the reaction Ru(cod)(CO)3* → Ru(cod)(CO)2* + CO* on Ru(0001) precovered with 10.1 H per nm², 1.59 nm² cell, cod: 1,5-cyclooctadiene by optB88-vdW//rev-vdW-DF2 (remark: the same calculation in rev-vdW-DF2 missed its lab check on clean surfaces' barriers; the search may have missed a lower arrangement of the layer; the clean surface's value is doubtful) → ΔE_TS relative to the clean surface (gas-phase reference for both) 0.74 eV
CO2(ads) → CO(ads) + O(ads) on Ir(211) with a preadsorbed CO density of 9.1 nm⁻², 1.09 nm² of surface per periodic cell by RPBE//rev-vdW-DF2 (remark: it binds differently on the clean surface) → ΔE_TS relative to the clean surface (gas-phase reference for both) 1.71 eV
reaction Sc(acac)3* → Sc(CH3C(O)CHC(CH2)O)(acac)2* + H* on Al/Sc-terminated Al3Sc(111) precovered with 2.5 CH3CH(CH2)CH3 per nm², 2.03 nm² cell, acac: acetylacetonate by optB88-vdW//rev-vdW-DF2 (remark: the same calculation in rev-vdW-DF2 missed its lab check on clean surfaces' barriers; it binds differently on the clean surface) → ΔE_TS relative to the clean surface (gas-phase reference for both) 0.69 eV
the reaction Ni(CH2CHCH2)(Cp)* → Ni(CH2CHCH)(Cp)* + H* on Ni/Si-terminated NiSi(111) precovered with 1.9 (Cp) per nm², 1.54 nm² cell by rev-vdW-DF2 (remark: this method missed its lab check on clean surfaces' barriers; the clean surface was searched harder than the layer; the clean surface's cell may differ in width) → ΔE_TS relative to the clean surface (gas-phase reference for both) -0.45 eV
the reaction MoBr4* → MoBr3* + Br* on Mo(110) precovered with 14.3 Zn per nm², 1.12 nm² cell by r2SCAN+rVV10//rev-vdW-DF2 (remark: the same calculation in rev-vdW-DF2 missed its lab check on clean surfaces' barriers; the clean surface's value is doubtful) → ΔE_TS relative to the clean surface (gas-phase reference for both) 4.33 eV
transfer of one chlorine atom from SiCl2* to the surface, leaving SiCl*, on O-modified CoSi(100) (Co/Si-terminated, 10.2 preadsorbed O/nm²), 1.17 nm² of surface per periodic cell by RPBE//rev-vdW-DF2 (remark: the saddle has no imaginary mode on a rigid slab; the surface itself rearranges; counts from the reactant's rearranged layer; may include a further rebuilding of the surface; the top lies below the separated reactants or products) → ΔE_TS relative to the clean surface (gas-phase reference for both) 0.17 eV
the reaction SiHCl3* → SiCl3* + H* on Si-terminated NbSi2(10-12) precovered with 16.3 F per nm², 1.53 nm² cell by r2SCAN+rVV10//rev-vdW-DF2 (remark: the same calculation in rev-vdW-DF2 missed its lab check on clean surfaces' barriers; the layer has a lower arrangement that the search missed; the barrier may be too high, as the path starts above the reactants' lowest state; the surface itself rearranges; the layer rearranges into a higher form than its reference, and a lower one may exist; may include a further rebuilding of the surface; the clean surface's value is doubtful) → ΔE_TS relative to the clean surface (gas-phase reference for both) 3.40 eV
the reaction Co(tmeda)Cl2* → CoCl2* + tmeda* on Si-terminated CoSi2(111) precovered with 6.1 I per nm², 1.49 nm² cell, tmeda: tetramethylethylenediamine by RPBE//rev-vdW-DF2 (remark: the layer rearranges into a higher form than its reference, and a lower one may exist; the search may have missed a lower arrangement of the layer; getting through the layer probably has a higher barrier; it binds differently on the clean surface) → ΔE_TS relative to the clean surface (gas-phase reference for both) 2.40 eV
reaction AlCl3* → AlCl2* + Cl* on Al-terminated RuAl(100) precovered with 5.6 Cl per nm², 1.07 nm² of surface per periodic cell by rev-vdW-DF2 (remark: this method missed its lab check on clean surfaces' barriers; the saddle has no imaginary mode on a rigid slab; the search may have missed a lower arrangement of the layer; the clean surface's value is doubtful) → ΔE_TS relative to the clean surface (gas-phase reference for both) 0.49 eV
SiCl3* → SiCl2* + Cl* on Ru/Si-terminated CsCl-type RuSi(110) with 14.4 Si/nm² preadsorbed, 0.97 nm² of surface per periodic cell by r2SCAN+rVV10//rev-vdW-DF2 (remark: the same calculation in rev-vdW-DF2 missed its lab check on clean surfaces' barriers; the clean surface's value is doubtful) → ΔE_TS relative to the clean surface (gas-phase reference for both) 0.68 eV
CH(ads) → C(ads) + H(ads) on Rh(211) covered with 5.6 C atoms nm⁻², 1.07 nm² of surface per periodic cell by optB88-vdW//rev-vdW-DF2 (remark: the same calculation in rev-vdW-DF2 missed its lab check on clean surfaces' barriers; the layer has a lower arrangement that the search missed; the surface itself rearranges; counts from the reactant's rearranged layer) → ΔE_TS relative to the clean surface (gas-phase reference for both) 0.52 eV
surface reaction MoBr4(a) → MoBr3(a) + Br(a) on the Si termination of tetragonal MoSi2(112) in the presence of 6.5 preadsorbed Br atoms per nm², 1.24 nm² of surface per periodic cell by r2SCAN+rVV10//rev-vdW-DF2 (remark: the same calculation in rev-vdW-DF2 missed its lab check on clean surfaces' barriers; the layer has a lower arrangement that the search missed; the saddle has no imaginary mode on a rigid slab; the surface itself rearranges; the layer rearranges into a higher form than its reference, and a lower one may exist; getting through the layer probably has a higher barrier; it binds differently on the clean surface) → ΔE_TS relative to the clean surface (gas-phase reference for both) 4.46 eV
reaction Al(N(CH3)2)* → Al* + N(CH3)2* on Al/Rh-terminated RhAl(110) precovered with 5.9 P per nm², 1.01 nm² of surface per periodic cell by r2SCAN+rVV10//rev-vdW-DF2 (remark: the same calculation in rev-vdW-DF2 missed its lab check on clean surfaces' barriers; the barrier may be too high, as the path starts above the reactants' lowest state; the surface itself rearranges) → ΔE_TS relative to the clean surface (gas-phase reference for both) -0.40 eV
Langmuir–Hinshelwood step TiBr4* + H* → TiBr3* + HBr* on H-precovered (17.1 H per nm²), Al-terminated Al3Ti(110), 1.4 nm² of surface per periodic cell by rev-vdW-DF2 (remark: this method missed its lab check on clean surfaces' barriers; the barrier may be too high, as the path starts above the reactants' lowest state; the layer rearranges into a higher form than its reference, and a lower one may exist; the search may have missed a lower arrangement of the layer; it binds differently on the clean surface; the clean surface's value is doubtful) → ΔE_TS relative to the clean surface (gas-phase reference for both) 1.91 eV
the reaction SiH4* → SiH3* + H* on Si-terminated PtSi(011) (axes b < a < c) precovered with 17.7 Pt per nm², 1.58 nm² cell by rev-vdW-DF2 (remark: this method missed its lab check on clean surfaces' barriers; the saddle has no imaginary mode on a rigid slab; it binds differently on the clean surface) → ΔE_TS relative to the clean surface (gas-phase reference for both) -0.36 eV
WOF4* dissociation to WOF3* + F* over Si-precovered, Si-terminated tetragonal WSi2(112) (14.5 adatoms/nm²), 1.24 nm² of surface per periodic cell by rev-vdW-DF2 (remark: this method missed its lab check on clean surfaces' barriers; the search may have missed a lower arrangement of the layer; the clean surface's value is doubtful; it binds differently on the clean surface) → ΔE_TS relative to the clean surface (gas-phase reference for both) 0.20 eV